Simulation summary

Q: What does r2SCAN+rVV10 give for NaBa4TlN2 (space group R-3m, no. 166)?
A: The E_f is -0.51 eV atom⁻¹.